When ordered In0.25Ga0.5Al0.25P (Amm2, #38) (-2% biaxial strain in the (100) plane) is calculated with GW (G0W0@PBE), the calculated minimum direct band gap is 1.796 eV.